Simulation summary

gallium(III) arsenide in F-43m, Ga-site Ge at the 90° As-core Shockley partial, Burgers vector 1/6⟨112⟩, line along ⟨110⟩, glide plane (111), core structure: glide set, with the double-period reconstruction, one defect per 16.0 Å of line / r2SCAN / nearest-neighbor distance of Ge at the dislocation core, charge state -1 2.41 angstrom / Löwdin charge on Ge at the dislocation core in charge state -1 0.20 e / lowest-energy site to core center distance (q = -1) 0.6 angstrom / excess Voronoi volume, in the undecorated dislocation core, of the lowest-energy site for defect charge -1 3.0 %